Relaxed structures from a DFT study of Si on Cd's site in Mg3CdTe4 (P-43m)

They can include metastable forms and reference structures, such as a clean host or a free molecule. Learned potentials proposed many of the starting structures, and made any amorphous part.

A periodic cell (Cd5Mg18SiTe24, charge +2), relaxed in r2SCAN+rVV10 with forces of up to 0.14 eV/Å left:
48
Lattice="6.4584 -6.4584 6.4584 6.4584 -6.4584 -6.4584 6.4584 12.9167 0" pbc="T T T"
Si 6.454 -6.452 -6.443
Te 7.954 -4.969 -4.963
Te 11.417 4.967 -4.966
Te 11.259 -1.684 -4.836
Te 8.113 1.682 -4.832
Mg 9.69 0 -3.269
Mg 9.709 -6.538 -3.223
Mg 6.383 -3.201 -3.232
Mg 12.99 3.204 -3.231
Mg 9.668 6.539 -3.227
Te 11.23 -4.815 -1.677
Te 8.109 -1.674 -1.698
Te 11.268 1.675 -1.696
Te 8.144 4.816 -1.682
Te 4.8 -4.789 -1.622
Te 14.5 -1.616 -1.613
Te 4.869 1.614 -1.612
Te 14.572 4.794 -1.62
Te 17.875 1.496 -1.475
Te 7.946 11.422 -1.474
Mg 16.119 -3.242 -0.088
Mg 3.248 3.236 -0.087
Cd 6.457 -6.455 -0.011
Cd 12.89 -6.38 0.002
Mg 9.696 -3.208 -0.007
Cd 6.517 -0.049 -0.006
Cd 12.858 0.049 -0.003
Mg 9.675 3.209 -0.009
Cd 6.486 6.378 -0.001
Mg 9.681 -9.662 0.098
Mg 9.689 9.668 0.095
Te 8.088 -4.822 1.61
Te 11.273 -1.618 1.633
Te 8.098 1.621 1.631
Te 11.282 4.827 1.606
Te 11.252 -8.031 1.666
Te 4.86 -1.677 1.663
Te 14.511 1.68 1.665
Te 8.118 8.036 1.663
Mg 9.682 -6.36 3.248
Mg 6.551 -3.224 3.244
Mg 12.912 -3.213 3.215
Mg 9.683 -0.001 3.234
Mg 6.457 3.212 3.214
Mg 12.813 3.224 3.242
Mg 9.683 6.359 3.244
Te 8.068 -1.599 4.862
Te 11.303 1.596 4.862

A periodic cell (Cd5Mg18SiTe24), relaxed in r2SCAN+rVV10:
48
Lattice="6.4584 -6.4584 6.4584 6.4584 -6.4584 -6.4584 6.4584 12.9167 0" pbc="T T T"
Te 8.099 -4.814 -4.8
Te 11.288 -1.629 -4.819
Te 8.089 1.63 -4.812
Te 11.288 4.821 -4.825
Mg 9.693 -6.462 -3.217
Mg 6.457 -3.214 -3.221
Mg 12.912 -3.228 -3.225
Mg 9.692 0 -3.224
Mg 6.453 3.226 -3.226
Mg 12.924 3.223 -3.229
Mg 9.69 6.458 -3.228
Te 4.83 -4.824 -1.636
Te 11.283 -4.823 -1.626
Te 8.095 -1.631 -1.629
Te 14.553 -1.64 -1.633
Te 4.809 1.637 -1.636
Te 11.288 1.638 -1.633
Te 8.096 4.82 -1.64
Te 14.542 4.827 -1.63
Cd 6.455 -6.455 0.007
Cd 12.921 -6.458 0.004
Mg 3.232 -3.232 -0.007
Mg 9.685 -3.231 0.003
Mg 16.139 -3.234 0.008
Cd 6.457 0.012 -0.004
Cd 12.916 -0.006 0.001
Mg 3.232 3.233 0.012
Mg 9.688 3.231 -0.001
Mg 16.138 3.233 -0.003
Cd 6.456 6.455 -0.012
Te 11.278 -8.096 1.629
Te 8.092 -4.824 1.639
Te 4.819 -1.629 1.628
Te 11.279 -1.638 1.639
Te 8.09 1.643 1.637
Te 14.553 1.632 1.635
Te 11.277 4.825 1.636
Te 8.091 8.093 1.621
Mg 9.683 -6.467 3.227
Mg 6.461 -3.212 3.219
Mg 9.68 -0.003 3.226
Mg 12.902 3.213 3.222
Mg 9.672 6.457 3.219
Te 4.81 -4.806 4.796
Te 8.096 -1.637 4.83
Te 11.268 1.63 4.825
Te 14.537 4.808 4.809
Si 6.455 -6.444 6.453

A periodic cell (Cd5Mg18SiTe24, charge -2), relaxed in r2SCAN+rVV10:
48
Lattice="6.4584 -6.4584 6.4584 6.4584 -6.4584 -6.4584 6.4584 12.9167 0" pbc="T T T"
Si 13.489 5.863 -5.7
Te 11.252 -1.594 -4.806
Te 8.103 -4.567 -4.742
Te 11.022 4.751 -4.734
Mg 9.213 -6.824 -3.607
Mg 13.314 3.708 -3.614
Mg 12.815 -3.286 -3.216
Mg 9.727 0.127 -3.213
Mg 9.64 6.518 -3.169
Mg 6.416 -3.138 -3.146
Te 11.113 -4.971 -1.808
Te 11.426 1.811 -1.803
Te 14.483 -1.66 -1.683
Te 4.827 -4.805 -1.573
Te 8.134 -1.547 -1.622
Te 4.804 1.667 -1.634
Te 8.043 4.821 -1.628
Te 8.135 -8.125 -1.398
Cd 12.79 -6.44 -0.102
Mg 9.716 -3.285 -0.096
Cd 12.86 0.08 -0.118
Mg 9.766 3.231 -0.092
Mg 16.052 -3.243 -0.028
Cd 6.487 0.057 0.01
Mg 16.266 3.081 -0.006
Mg 3.203 3.304 -0.019
Cd 6.434 6.46 0.016
Cd 6.448 -6.423 0.083
Mg 3.181 -3.162 0.083
Te 11.265 -8.08 1.638
Te 14.46 -4.864 1.592
Te 4.922 -1.644 1.63
Te 11.269 -1.622 1.553
Te 14.511 1.612 1.627
Te 8.123 1.714 1.61
Te 8.139 8.006 1.633
Te 8.108 -4.757 1.658
Te 11.237 4.832 1.657
Mg 9.662 -6.457 3.222
Mg 12.89 -3.206 3.184
Mg 9.675 0.006 3.172
Mg 12.913 3.239 3.209
Mg 6.373 -3.306 3.329
Mg 9.748 6.511 3.344
Te 8.074 -1.593 4.778
Te 11.259 1.633 4.816
Te 14.603 4.755 4.762
Te 11.432 7.928 4.958

A periodic cell (Cd5Mg18SiTe24, charge -1, net moment 1 μB), relaxed in r2SCAN+rVV10:
48
Lattice="6.4584 -6.4584 6.4584 6.4584 -6.4584 -6.4584 6.4584 12.9167 0" pbc="T T T"
Si 13.747 5.615 -5.589
Te 8.027 -4.712 -4.838
Te 11.237 -1.611 -4.84
Te 11.179 4.849 -4.849
Mg 13.007 3.376 -3.359
Mg 9.533 -6.514 -3.347
Mg 6.392 -3.179 -3.205
Mg 12.853 -3.223 -3.237
Mg 9.69 0.079 -3.246
Mg 9.673 6.53 -3.221
Te 11.202 -4.865 -1.706
Te 8.098 -1.589 -1.666
Te 14.521 -1.616 -1.691
Te 11.338 1.724 -1.717
Te 8.075 4.834 -1.673
Te 8.103 -8.098 -1.561
Te 4.822 -4.808 -1.586
Te 4.809 1.654 -1.641
Mg 16.096 -3.216 -0.055
Cd 12.906 0.043 -0.053
Mg 16.241 3.13 -0.094
Mg 9.707 3.252 -0.054
Cd 12.857 -6.45 -0.041
Mg 3.174 -3.175 0.019
Mg 9.671 -3.233 -0.047
Cd 6.472 0.02 -0.002
Mg 3.187 3.266 -0.042
Cd 6.453 6.449 -0.004
Cd 6.469 -6.456 0.055
Te 11.233 -8.079 1.611
Te 14.502 -4.804 1.597
Te 4.84 -1.62 1.623
Te 11.255 -1.606 1.584
Te 8.087 1.696 1.613
Te 14.538 1.664 1.606
Te 11.224 4.851 1.645
Te 8.104 8.058 1.623
Te 8.068 -4.751 1.653
Mg 9.656 -6.426 3.207
Mg 12.878 -3.202 3.192
Mg 9.651 0.015 3.196
Mg 12.873 3.229 3.189
Mg 6.318 -3.295 3.313
Mg 9.756 6.572 3.321
Te 8.048 -1.618 4.775
Te 11.261 1.627 4.811
Te 14.531 4.807 4.756
Te 11.456 7.914 4.989

A periodic cell (Cd5Mg18SiTe24, charge +1, net moment 1 μB), relaxed in r2SCAN+rVV10:
48
Lattice="6.4584 -6.4584 6.4584 6.4584 -6.4584 -6.4584 6.4584 12.9167 0" pbc="T T T"
Si 12.912 6.461 -6.449
Te 8.023 -4.894 -4.889
Te 11.346 4.897 -4.89
Te 11.276 -1.659 -4.828
Te 8.095 1.66 -4.827
Mg 9.687 0.001 -3.257
Mg 9.698 -6.5 -3.232
Mg 6.421 -3.215 -3.238
Mg 12.951 3.218 -3.239
Mg 9.673 6.502 -3.231
Te 11.251 -4.819 -1.658
Te 8.102 -1.657 -1.673
Te 11.274 1.657 -1.671
Te 8.121 4.818 -1.66
Te 11.348 -11.346 -1.556
Te 4.815 -4.809 -1.634
Te 14.527 -1.629 -1.621
Te 4.844 1.628 -1.62
Te 14.557 4.81 -1.634
Te 8.019 11.348 -1.555
Mg 9.68 -9.673 0.043
Cd 6.457 -6.458 -0.005
Cd 12.897 -6.418 0
Mg 9.687 -3.22 -0.003
Mg 16.134 -3.231 -0.034
Cd 6.489 -0.027 -0.007
Cd 12.886 0.025 -0.004
Mg 3.237 3.231 -0.034
Mg 9.685 3.22 -0.004
Cd 6.476 6.416 -0.001
Mg 9.691 9.677 0.042
Te 11.26 -8.063 1.649
Te 8.088 -4.826 1.627
Te 4.844 -1.66 1.648
Te 11.272 -1.624 1.633
Te 8.097 1.627 1.632
Te 14.528 1.663 1.648
Te 11.282 4.827 1.625
Te 8.11 8.066 1.646
Mg 9.683 -6.411 3.246
Mg 6.504 -3.228 3.244
Mg 12.909 -3.216 3.221
Mg 9.684 0.001 3.236
Mg 6.461 3.217 3.222
Mg 12.866 3.23 3.244
Mg 9.686 6.412 3.243
Te 8.081 -1.618 4.85
Te 11.291 1.617 4.85

A periodic cell (Cd5Mg18SiTe24), relaxed in r2SCAN+rVV10:
48
Lattice="6.4584 -6.4584 6.4584 6.4584 -6.4584 -6.4584 6.4584 12.9167 0" pbc="T T T"
Si 13.958 5.414 -5.41
Te 7.951 -4.901 -4.952
Te 11.226 -1.661 -4.87
Te 11.353 4.944 -4.947
Mg 9.653 -6.428 -3.262
Mg 6.364 -3.231 -3.276
Mg 9.675 0.028 -3.276
Mg 12.898 3.254 -3.265
Mg 9.7 6.548 -3.278
Mg 12.896 -3.202 -3.244
Te 11.257 -4.804 -1.65
Te 8.073 -1.651 -1.724
Te 14.528 -1.572 -1.669
Te 4.844 1.65 -1.662
Te 11.265 1.65 -1.659
Te 8.124 4.852 -1.708
Te 8.069 -8.067 -1.64
Te 4.819 -4.815 -1.616
Te 17.854 1.517 -1.498
Mg 9.738 -9.729 -0.118
Mg 16.149 -3.183 -0.088
Mg 3.181 3.211 -0.084
Cd 6.464 -6.46 0.036
Cd 12.881 -6.435 0.015
Mg 9.653 -3.209 -0.023
Cd 6.476 -0.018 -0.037
Cd 12.916 0.048 0.008
Mg 9.681 3.258 -0.022
Cd 6.455 6.42 -0.029
Mg 9.651 9.712 -0.025
Te 11.192 -8.058 1.628
Te 8.043 -4.756 1.643
Te 14.562 -4.761 1.591
Te 4.815 -1.608 1.602
Te 11.246 -1.599 1.607
Te 8.07 1.657 1.603
Te 14.532 1.73 1.631
Te 11.228 4.866 1.643
Te 8.066 8.079 1.6
Mg 9.64 -6.38 3.233
Mg 12.903 -3.187 3.184
Mg 9.628 0.004 3.214
Mg 12.84 3.264 3.238
Mg 6.311 -3.275 3.295
Mg 9.738 6.592 3.293
Te 8.021 -1.622 4.807
Te 11.262 1.611 4.808
Te 7.966 -7.967 4.905

A periodic cell (Cd5Mg18SiTe24, charge -2), relaxed in r2SCAN+rVV10:
48
Lattice="6.4584 -6.4584 6.4584 6.4584 -6.4584 -6.4584 6.4584 12.9167 0" pbc="T T T"
Si 13.54 5.804 -5.748
Te 11.244 -1.622 -4.81
Te 8.057 -4.611 -4.729
Te 11.061 4.787 -4.727
Mg 9.287 -6.775 -3.551
Mg 13.296 3.652 -3.588
Mg 12.833 -3.288 -3.221
Mg 9.73 0.117 -3.223
Mg 6.374 -3.159 -3.126
Mg 9.666 6.554 -3.15
Te 11.129 -4.957 -1.795
Te 11.427 1.797 -1.804
Te 14.505 -1.675 -1.679
Te 8.055 4.817 -1.653
Te 8.125 -1.553 -1.644
Te 4.799 1.66 -1.634
Te 4.744 -4.726 -1.499
Te 8.112 -8.101 -1.414
Cd 12.813 -6.444 -0.105
Mg 9.707 -3.269 -0.1
Cd 12.879 0.069 -0.124
Mg 9.764 3.231 -0.105
Mg 16.084 -3.232 -0.009
Cd 6.498 0.053 0.002
Mg 16.256 3.098 -0.029
Mg 3.179 3.264 0.001
Cd 6.437 6.424 0.01
Cd 6.414 -6.387 0.057
Mg 3.03 -3.021 0.208
Te 11.271 -1.618 1.549
Te 11.275 -8.081 1.615
Te 14.472 -4.857 1.592
Te 8.104 -4.749 1.641
Te 14.526 1.605 1.608
Te 8.133 1.709 1.606
Te 11.239 4.828 1.636
Te 4.948 -1.625 1.656
Te 8.123 7.962 1.654
Mg 9.673 -6.446 3.185
Mg 12.883 -3.21 3.179
Mg 9.683 0.004 3.178
Mg 12.898 3.213 3.172
Mg 6.382 -3.315 3.337
Mg 9.767 6.494 3.348
Te 14.602 4.746 4.667
Te 8.09 -1.606 4.784
Te 11.269 1.627 4.824
Te 11.435 7.925 4.966

A periodic cell (Cd11Mg36SiTe48, charge +2), relaxed in r2SCAN+rVV10:
96
Lattice="6.4584 12.9167 6.4584 6.4584 6.4584 -12.9167 -6.4584 12.9167 -6.4584" pbc="T T T"
Si -0.001 19.373 -19.366
Te 1.484 20.853 -17.885
Mg 3.242 12.898 -16.123
Mg 0.081 16.121 -16.117
Mg 3.253 19.288 -16.116
Te 4.809 14.571 -14.559
Te 4.796 20.997 -14.574
Te 1.623 17.746 -14.519
Te 4.827 27.438 -14.542
Cd -0.001 12.921 -12.903
Cd 6.459 12.981 -12.911
Mg 3.236 16.144 -12.891
Mg -3.216 16.157 -12.921
Cd -0.002 19.375 -12.852
Cd 6.46 19.37 -12.912
Mg 3.221 22.585 -12.911
Cd 6.457 25.775 -12.913
Mg 3.207 9.708 -12.827
Te 4.836 11.309 -11.289
Te 1.628 14.549 -11.275
Te 8.106 14.572 -11.265
Te -1.647 17.728 -11.258
Te 4.82 17.755 -11.276
Te 1.638 21.011 -11.26
Te 4.819 24.172 -11.275
Te 8.087 27.432 -11.278
Te 8.12 21.004 -11.248
Mg 3.209 6.534 -9.663
Mg -0.014 9.698 -9.666
Mg 6.379 9.706 -9.664
Mg 3.228 12.931 -9.674
Mg 9.674 12.903 -9.697
Mg -3.212 12.991 -9.699
Mg 6.442 16.148 -9.693
Mg 0.014 16.158 -9.675
Mg 9.664 19.297 -9.704
Mg 3.216 19.366 -9.668
Mg 6.453 22.589 -9.673
Mg 3.235 25.823 -9.694
Te 4.833 8.079 -8.069
Te 8.093 11.242 -8.123
Te 1.653 11.267 -8.1
Te -1.614 14.538 -8.079
Te 4.831 14.554 -8.09
Te 1.62 17.751 -8.061
Te 8.066 17.754 -8.079
Te 4.8 21.022 -8.084
Te 1.644 24.195 -8.102
Te 8.111 24.166 -8.072
Te 4.833 27.488 -8.121
Te 11.432 20.858 -7.934
Cd 0.061 12.917 -6.455
Cd 6.475 12.92 -6.476
Mg 3.23 16.145 -6.458
Mg 9.668 16.128 -6.538
Mg -3.211 16.164 -6.533
Cd 6.399 19.378 -6.452
Cd 0.007 6.46 -6.45
Mg -3.207 9.662 -6.366
Mg 3.236 9.697 -6.439
Cd -0.021 19.379 -6.434
Mg 3.208 22.604 -6.445
Te 11.438 17.886 -4.97
Te 1.638 8.089 -4.823
Te -1.606 11.289 -4.829
Te 4.85 11.291 -4.834
Te 1.652 14.553 -4.814
Te 8.137 14.576 -4.836
Te -1.669 17.699 -4.82
Te 4.809 17.738 -4.808
Te 1.615 21.036 -4.771
Te 8.064 21.005 -4.82
Te 4.789 24.208 -4.794
Mg 0.078 3.247 -3.243
Mg 3.238 6.472 -3.222
Mg 0.021 9.684 -3.216
Mg 6.452 9.686 -3.223
Mg 3.243 12.906 -3.237
Mg 0.001 16.127 -3.232
Mg 6.463 16.144 -3.244
Mg 3.217 19.366 -3.216
Mg -0.085 22.589 -3.239
Te 4.825 14.561 -1.652
Te 8.116 17.749 -1.663
Te 1.621 4.848 -1.618
Te 4.822 8.096 -1.62
Te 1.638 11.294 -1.633
Te 1.637 17.714 -1.634
Te 4.788 21.028 -1.616
Te 1.482 24.346 -1.469
Cd 6.459 12.919 -0.052
Mg 3.221 9.691 -0.009
Mg 3.237 16.13 0.001
Te 4.834 11.297 1.618
Te 8.089 14.546 1.615
Te 4.836 17.709 1.66

A periodic cell (Cd11Mg36SiTe48), relaxed in r2SCAN+rVV10:
96
Lattice="6.4584 12.9167 6.4584 6.4584 6.4584 -12.9167 -6.4584 12.9167 -6.4584" pbc="T T T"
Te 1.639 21.026 -17.729
Mg 0.002 16.138 -16.139
Te 1.634 17.739 -14.548
Mg 3.228 16.143 -12.913
Cd -0.001 19.376 -12.915
Mg 3.227 22.604 -12.917
Te 4.823 11.28 -11.286
Te 1.633 14.55 -11.28
Te -1.638 17.739 -11.284
Te 4.824 17.739 -11.28
Te 1.635 21.01 -11.28
Te 4.822 24.197 -11.284
Mg 3.223 6.46 -9.683
Mg 6.453 9.697 -9.677
Mg 3.228 12.915 -9.689
Mg -0.005 16.142 -9.689
Mg 6.458 16.144 -9.687
Mg 3.226 19.372 -9.687
Mg 6.457 22.603 -9.69
Mg 3.229 25.834 -9.689
Te 4.821 8.093 -8.093
Te 1.633 11.28 -8.097
Te 8.089 11.287 -8.088
Te -1.641 14.548 -8.095
Te 4.819 14.553 -8.095
Te 1.631 17.735 -8.096
Te 8.093 17.741 -8.092
Te 4.82 21.01 -8.097
Te 1.634 24.198 -8.098
Te 8.089 24.202 -8.098
Te 4.82 27.466 -8.091
Mg 3.226 9.688 -6.459
Cd 0.001 12.917 -6.462
Cd 6.456 12.922 -6.456
Mg 3.228 16.146 -6.459
Mg 9.682 16.141 -6.458
Mg -3.226 16.151 -6.459
Cd 0 19.375 -6.464
Cd 6.456 19.378 -6.46
Mg 3.228 22.604 -6.461
Mg 9.678 22.612 -6.461
Cd 6.456 25.834 -6.459
Te 1.635 8.092 -4.824
Te -1.638 11.282 -4.83
Te 4.823 11.28 -4.827
Te 1.635 14.552 -4.825
Te 8.09 14.552 -4.82
Te -1.634 17.743 -4.826
Te 4.823 17.742 -4.827
Te 11.273 17.735 -4.812
Te 1.637 21.005 -4.832
Te 8.095 21.009 -4.826
Te 4.822 24.198 -4.829
Mg 3.227 6.456 -3.231
Mg -0.002 9.686 -3.235
Mg 6.457 9.688 -3.231
Mg -3.225 12.914 -3.223
Mg 3.229 12.915 -3.233
Mg -0.002 16.145 -3.232
Mg 6.457 16.148 -3.232
Mg 3.229 19.375 -3.232
Mg -0.005 22.594 -3.245
Mg 6.457 22.605 -3.235
Mg 3.232 25.832 -3.24
Te 1.645 24.186 -1.655
Te 1.632 4.822 -1.636
Te -1.64 8.096 -1.64
Te 4.821 8.093 -1.641
Te 1.633 11.28 -1.641
Te -1.634 14.552 -1.633
Te 4.821 14.553 -1.64
Te 1.633 17.74 -1.638
Te 8.091 17.741 -1.639
Te -1.64 21.013 -1.64
Te 4.827 21.01 -1.644
Cd -0.003 6.461 -0.003
Mg 3.225 9.684 -0.006
Cd 0 12.914 -0.002
Cd 6.459 12.919 -0.007
Mg 3.229 16.146 -0.003
Mg 9.687 16.148 -0.005
Cd -0.002 19.376 -0.003
Cd 6.46 19.379 -0.009
Mg 3.233 22.597 -0.006
Si 0 25.827 -0.005
Te 1.635 8.092 1.635
Te 4.822 11.282 1.626
Te 1.631 14.553 1.628
Te 8.094 14.553 1.629
Te 4.824 17.745 1.625
Te 1.636 21.01 1.633
Mg 3.226 6.454 3.228
Mg 3.222 12.915 3.219
Mg 6.46 16.156 3.214
Mg 3.23 19.371 3.225
Te 4.813 14.571 4.808

A periodic cell (Cd11Mg36SiTe48, charge -1, net moment 1 μB), relaxed in r2SCAN+rVV10:
96
Lattice="6.4584 12.9167 6.4584 6.4584 6.4584 -12.9167 -6.4584 12.9167 -6.4584" pbc="T T T"
Si 0.83 18.527 -18.498
Te 1.597 21.099 -17.736
Mg 0.082 16.264 -16.246
Mg 3.107 19.314 -16.24
Te 4.774 20.949 -14.585
Te 4.813 27.459 -14.552
Te 4.812 14.555 -14.544
Te 1.628 17.752 -14.467
Cd 6.454 12.908 -12.903
Mg 3.236 16.143 -12.882
Cd -0.027 19.389 -12.874
Cd 6.443 19.406 -12.915
Mg 3.234 22.577 -12.932
Cd 6.453 25.813 -12.916
Te 4.796 11.281 -11.285
Te 1.628 14.547 -11.272
Te 8.092 14.555 -11.272
Te -1.659 17.738 -11.265
Te 4.829 17.748 -11.264
Te 1.625 21.027 -11.255
Te 8.1 20.991 -11.263
Te 4.818 24.176 -11.278
Mg 3.192 6.478 -9.667
Mg 6.419 9.714 -9.663
Mg 3.223 12.912 -9.693
Mg 9.675 12.904 -9.686
Mg -0.01 16.14 -9.69
Mg 6.465 16.159 -9.674
Mg 3.227 19.38 -9.677
Mg 6.481 22.605 -9.678
Mg 9.686 25.797 -9.668
Mg 3.271 25.865 -9.673
Mg 9.779 19.472 -9.581
Te 4.803 8.1 -8.068
Te 1.627 11.279 -8.099
Te 8.078 11.288 -8.07
Te -1.646 14.55 -8.091
Te 4.816 14.555 -8.091
Te 1.627 17.735 -8.096
Te 8.094 17.758 -8.104
Te 4.82 21.018 -8.083
Te 1.647 24.236 -8.08
Te 8.119 24.164 -8.061
Te 4.893 27.516 -8.132
Te 11.46 20.831 -7.912
Cd 0.004 12.921 -6.466
Mg 9.668 16.148 -6.471
Mg -3.252 16.157 -6.476
Cd -0.004 19.379 -6.456
Mg 9.791 22.492 -6.532
Cd 6.466 25.842 -6.5
Mg 3.244 29.042 -6.478
Mg -3.271 9.723 -6.433
Mg 3.202 9.691 -6.439
Cd 6.451 12.927 -6.438
Mg 3.228 16.153 -6.449
Cd 6.473 19.382 -6.444
Mg 3.229 22.623 -6.446
Te 1.622 8.086 -4.808
Te -1.598 11.278 -4.828
Te 4.81 11.281 -4.812
Te 1.632 14.557 -4.82
Te 8.091 14.554 -4.811
Te -1.643 17.737 -4.833
Te 4.819 17.751 -4.812
Te 11.192 17.759 -4.815
Te 1.631 21.011 -4.825
Te 8.089 21.038 -4.817
Te 4.829 24.23 -4.839
Mg 3.204 6.45 -3.212
Mg 0.004 9.69 -3.212
Mg 6.46 9.712 -3.201
Mg 3.219 12.921 -3.217
Mg -0.042 16.115 -3.218
Mg 6.457 16.153 -3.218
Mg 3.223 19.384 -3.206
Mg -0.018 22.608 -3.236
Mg 6.434 22.605 -3.234
Mg 3.213 25.845 -3.245
Te 1.648 24.183 -1.684
Te 1.602 4.822 -1.647
Te 4.809 8.102 -1.631
Te 1.63 11.291 -1.618
Te 4.817 14.555 -1.627
Te 1.62 17.712 -1.642
Te 8.079 17.742 -1.614
Te 4.818 21.014 -1.61
Mg 3.229 9.706 0.02
Cd 6.461 12.931 0.035
Mg 3.218 16.141 0.025
Cd 6.429 19.362 0.02
Te 4.803 11.3 1.649
Te 8.091 14.585 1.639
Te 1.647 20.954 1.635
Te 4.828 17.711 1.663
Mg 6.358 16.046 3.329

A periodic cell (Cd11Mg36SiTe48, charge +1, net moment 1 μB), relaxed in r2SCAN+rVV10:
96
Lattice="6.4584 12.9167 6.4584 6.4584 6.4584 -12.9167 -6.4584 12.9167 -6.4584" pbc="T T T"
Te 1.553 20.933 -17.813
Mg 3.235 12.908 -16.131
Mg 0.037 16.137 -16.128
Mg 3.236 19.334 -16.134
Te 4.814 14.563 -14.553
Te 4.808 21.002 -14.564
Te 1.628 17.745 -14.533
Te 4.824 27.462 -14.542
Mg 3.22 9.697 -12.871
Cd -0.003 12.919 -12.909
Cd 6.459 12.95 -12.911
Mg 3.231 16.146 -12.9
Cd -0.002 19.377 -12.884
Cd 6.459 19.374 -12.912
Mg 3.226 22.595 -12.912
Cd 6.458 25.812 -12.912
Te 4.829 11.294 -11.284
Te 1.631 14.55 -11.275
Te 8.102 14.562 -11.27
Te -1.641 17.737 -11.268
Te 4.823 17.748 -11.276
Te 1.637 21.011 -11.269
Te 8.107 21.007 -11.261
Te 4.822 24.188 -11.278
Te 8.092 27.457 -11.276
Mg 3.217 6.497 -9.67
Mg -0.008 9.695 -9.674
Mg 6.419 9.695 -9.676
Mg 3.229 12.924 -9.679
Mg 9.683 12.912 -9.687
Mg -3.221 12.952 -9.689
Mg 6.453 16.148 -9.687
Mg 0.005 16.152 -9.679
Mg 9.679 19.34 -9.688
Mg 3.222 19.37 -9.676
Mg 6.454 22.597 -9.678
Mg 3.232 25.828 -9.688
Te 4.826 8.09 -8.078
Te 1.643 11.276 -8.094
Te 8.093 11.261 -8.108
Te -1.627 14.545 -8.084
Te 4.827 14.555 -8.09
Te 1.627 17.745 -8.075
Te 8.083 17.748 -8.081
Te 4.81 21.015 -8.087
Te 1.639 24.199 -8.093
Te 8.102 24.181 -8.08
Te 4.825 27.48 -8.104
Te 11.356 20.943 -8.011
Mg 3.235 3.237 -6.456
Cd 0.001 6.459 -6.451
Cd 0.028 12.918 -6.455
Cd 6.469 12.92 -6.465
Mg 3.229 16.146 -6.455
Mg 9.68 16.143 -6.487
Mg -3.224 16.151 -6.489
Cd 6.431 19.378 -6.453
Si 12.913 19.37 -6.452
Mg -3.218 9.679 -6.413
Mg 3.231 9.693 -6.444
Cd -0.01 19.378 -6.443
Mg 3.217 22.603 -6.449
Te 11.353 17.815 -4.881
Te 1.636 8.091 -4.818
Te -1.621 11.286 -4.824
Te 4.838 11.286 -4.827
Te 1.642 14.552 -4.815
Te 8.115 14.565 -4.826
Te -1.654 17.72 -4.819
Te 4.816 17.741 -4.814
Te 1.626 21.021 -4.793
Te 8.079 21.009 -4.818
Te 4.803 24.204 -4.807
Mg 0.038 3.237 -3.231
Mg 3.232 6.464 -3.22
Mg 0.01 9.687 -3.22
Mg 6.456 9.688 -3.223
Mg 3.237 12.911 -3.231
Mg -0.001 16.137 -3.229
Mg 6.459 16.146 -3.234
Mg 3.223 19.369 -3.218
Mg -0.036 22.6 -3.228
Te 1.627 4.833 -1.622
Te 4.823 8.096 -1.625
Te 1.638 11.288 -1.631
Te 4.824 14.556 -1.64
Te 1.633 17.727 -1.63
Te 8.102 17.745 -1.646
Te 4.806 21.019 -1.624
Te 1.567 24.273 -1.553
Mg 3.228 9.691 0
Cd 6.458 12.919 -0.021
Mg 3.233 16.138 0.004
Te 4.83 11.29 1.634
Te 8.091 14.549 1.629
Te 4.829 17.722 1.653

A periodic cell (Cd5Mg18SiTe24, charge +2), relaxed in HSE06:
48
Lattice="6.4584 -6.4584 6.4584 6.4584 -6.4584 -6.4584 6.4584 12.9167 0" pbc="T T T"
Si 12.914 6.455 -6.445
Te 7.926 -4.989 -4.979
Te 11.439 4.993 -4.977
Te 11.258 -1.682 -4.841
Te 8.115 1.682 -4.839
Mg 9.689 0.001 -3.272
Mg 9.707 -6.539 -3.228
Mg 6.38 -3.203 -3.232
Mg 12.991 3.208 -3.234
Mg 9.665 6.541 -3.228
Te 11.231 -4.823 -1.682
Te 8.102 -1.674 -1.7
Te 11.274 1.675 -1.699
Te 8.142 4.822 -1.685
Te 4.797 -4.792 -1.62
Te 14.504 -1.614 -1.613
Te 4.867 1.613 -1.612
Te 14.574 4.796 -1.62
Te 1.473 -1.473 -1.456
Te 17.897 1.474 -1.448
Mg 16.125 -3.234 -0.084
Mg 3.245 3.233 -0.084
Cd 6.456 -6.457 -0.01
Cd 12.889 -6.38 0.001
Mg 9.694 -3.211 -0.011
Cd 6.517 -0.05 -0.006
Cd 12.858 0.049 -0.004
Mg 9.678 3.212 -0.014
Cd 6.485 6.378 -0.002
Mg 9.681 -9.665 0.097
Mg 9.688 9.669 0.095
Te 8.085 -4.825 1.614
Te 11.27 -1.617 1.629
Te 8.101 1.619 1.628
Te 11.284 4.828 1.612
Te 11.251 -8.034 1.665
Te 4.861 -1.679 1.664
Te 14.51 1.682 1.666
Te 8.12 8.036 1.664
Mg 9.682 -6.361 3.249
Mg 6.548 -3.229 3.249
Mg 12.913 -3.211 3.212
Mg 9.684 0 3.237
Mg 6.457 3.211 3.211
Mg 12.818 3.23 3.248
Mg 9.686 6.361 3.248
Te 8.065 -1.603 4.865
Te 11.305 1.601 4.864
